We ran r²SCAN on Pb2InTaO6 (space group C2/m) and found that its calculated band gap is 2.73 eV.

When Cu6InGe (space group P-6m2) is calculated with r²SCAN, the intensity reflection coefficient at 450 nm is 53 %, the intensity reflection coefficient at 550 nm is 71 %, the intensity reflection coefficient at 633 nm is 72 % and the intensity reflection coefficient at 650 nm is 72 %.

When C10H10Br2Cl4N2O2U (space group C2/m) is calculated with r²SCAN+rVV10, the Vzz(O) is -0.34 ×10²¹ V/m², the (Vxx − Vyy)/Vzz at the O site is 0.03, the O quadrupolar coupling constant CQ (absolute value) is 0.208 MHz, the highest nuclear quadrupole resonance frequency of oxygen is 0.062 MHz, the Vzz(Br) is 78.1 ×10²¹ V/m² and the (Vxx − Vyy)/Vzz at the Br site is 0.21.

When La5Ge3C (space group P63/mcm) is calculated with r²SCAN, the σ_abs/V for a small spherical nanoparticle in water at λ = 400–700 nm is 14 μm²/μm³ and the σ_abs/V for a small spherical nanoparticle in water at λ = 700–1350 nm is 5.7 μm²/μm³.

We ran r²SCAN on Sr3In2(SeO3)6 (space group R-3c) and found that its electron effective mass is 1.60 m_e.

When LaSb (space group P4/mmm) is calculated with r²SCAN+rVV10, the plasma frequency is 3.56 eV, the vF,rms is 7.06 ×10⁵ m/s, the resistivity–mean free path product (ρλ) is 29.3 ×10⁻¹⁶ Ω m², the plasma frequency along the direction where it is lowest is 2.33 eV, the ħω_p (max) is 5.22 eV and the ρλ along the most favorable axis is 15.1 ×10⁻¹⁶ Ω m².

When RbAcTa2O7 (space group P4/mmm) is calculated with r²SCAN, the B/G is 2.90, the longitudinal sound velocity vL is 4.11 km/s, the transverse wave speed cT is 2.00 km/s, the average acoustic velocity is 2.24 km/s, the TD is 267 K and the minimum lattice contribution to the thermal conductivity is 0.72 W/m·K.

When CrSCl (space group Pmmn) is calculated with r²SCAN+rVV10, the NN Cr–Cl separation is 2.36 Å and the NN Cr–S separation is 2.38 Å.

When Ta2VC2 (space group R-3m) is calculated with r²SCAN, the occupation n_5d per Ta atom is 3.8, the mean energy of the filled tantalum 5d states measured from the Fermi level is -3.56 eV, the occupation n_3d per V atom is 3.8, the mean energy of the filled vanadium 3d states measured from the Fermi level is -3.60 eV, the occupation n_2p per C atom is 3.3 and the mean energy of the filled carbon 2p states measured from the Fermi level is -4.99 eV.

We ran r²SCAN on ErCoC (space group P42/mmc) and found that its average QTAIM charge of Er is 1.74 e, its average QTAIM charge of Co is -0.06 e and its average QTAIM charge of C is -1.67 e.

When In10RhS10 (space group Pbam) is calculated with r²SCAN+rVV10, the In 5s PDOS at EF (states/eV/In atom) is 0.024, the In 5p PDOS at EF (states/eV/In atom) is 0.022, the Rh 4d PDOS at EF (states/eV/Rh atom) is 0.010 and the S 3p PDOS at EF (states/eV/S atom) is 0.033.

We ran r²SCAN on Lu2BiO2 (space group I4/mmm) and found that its occupation n_5d per Lu atom is 1.4, its mean energy of the filled lutetium 5d states measured from the Fermi level is -4.84 eV, its occupation n_4f per Lu atom is 14, its mean energy of the filled lutetium 4f states measured from the Fermi level is -4.91 eV, its occupation n_6s per Bi atom is 1.7 and its mean energy of the filled bismuth 6s states measured from the Fermi level is -10.82 eV.

We ran r²SCAN on TiPdBi (space group I4/mmm) and found that its imaginary part of the interband dielectric function at 0.5 eV is 60, its imaginary part of the interband dielectric function at 0.75 eV is 33, its imaginary part of the interband dielectric function at 1 eV is 28, its imaginary part of the interband dielectric function at 1.25 eV is 23, its imaginary part of the interband dielectric function at 1.5 eV is 15 and its imaginary part of the interband dielectric function at 2 eV is 15.

When YZr2Ir2In3 (space group Amm2) is calculated with r²SCAN, the occupation n_4d per Y atom is 2.2, the mean energy of the filled yttrium 4d states measured from the Fermi level is -2.52 eV, the occupation n_4d per Zr atom is 3.0, the mean energy of the filled zirconium 4d states measured from the Fermi level is -2.56 eV, the occupation n_5d per Ir atom is 8.0 and the mean energy of the filled iridium 5d states measured from the Fermi level is -2.84 eV.

We ran r²SCAN+rVV10 on La6P3OS2 (space group C2/m) and found that its NN La–O separation is 2.76 Å, its NN La–P separation is 2.90 Å and its NN La–S separation is 2.93 Å.

We ran r²SCAN+rVV10 on C2H8NO3P (space group P212121) and found that its single-crystal elastic constant C11 is 65.5 GPa, its single-crystal elastic constant C12 is 5.8 GPa, its single-crystal elastic constant C13 is 13.7 GPa, its single-crystal elastic constant C22 is 27.9 GPa, its single-crystal elastic constant C23 is 18.4 GPa and its single-crystal elastic constant C33 is 33.2 GPa.